Formula, Symmetry, Case, Method, Remark, Result, observed
tetragonal CaHfPt2Sn, I-4m2, -, PBEsol, -, DOS within ~0.2 eV of EF 0.620 states/eV per atom, -
Ca2CuB, R3m, -, rev-vdW-DF2, doubtful, ⟨vF⟩ 3.107 10⁵ m/s, -
trigonal NbWTiO9, P3m1, -, r2SCAN, doubtful, volume per atom 14.4 Å^3/atom, -
Sr2PdPtH8, C2/m, -, N12, doubtful: it includes the strain energy of another functional's geometry, formation energy -0.31 eV atom⁻¹, -
Rb2Cu2HfS4, C222, -1.5% uniaxial strain along [001], r2SCAN, -, wavenumber of the lowest-lying optical phonon at the Brillouin zone centre (negative if imaginary) 51.90 cm⁻¹, -
tetragonal SmSb2O4Br, P4/mmm, -, MACE-MPA-0 (machine-learned potential), -, K0 89 GPa, -
orthorhombic InGa6As5Sb2, Imm2, -, PBEsol, -, Voigt–Reuss–Hill shear modulus 34.33 GPa; aggregate Young's modulus Y (VRH) 86.67 GPa; isotropic Poisson ratio (VRH) 0.262; empirically estimated Vickers hardness 5.184 GPa; polycrystalline longitudinal sound velocity 4.419 km s⁻¹; vt (polycrystal) 2.509 km s⁻¹, -
beta-gallium mononitride, -, "(001) biaxial strain, ε = -1.6%", r²SCANh, -, calculated VBM–CBM gap 2.89 eV, "unstrained GaN (zincblende, F-43m): band gap = 3.23 eV (298 K)"
tetragonal K2AuH5, I4mm, -, MS2, -, volume per atom 17.2 Å^3/atom, -
rhombohedral zirconium disulphide, R-3m, -, r²SCAN+D3(BJ), -, calculated VBM–CBM gap 1.25 eV, "ZrS2 (phase not stated): band gap = 1.68 eV (single crystal, 298 K, indirect, E perpendicular to c, optical transmission)"
tetragonal YAu4Ag2, I4/mmm, -, HSE06, -, calculated VBM–CBM gap 0.00 eV, -
CdRh2Zn, Fm-3m, -, HSE06, -, volume per atom 14.9 Å^3/atom, -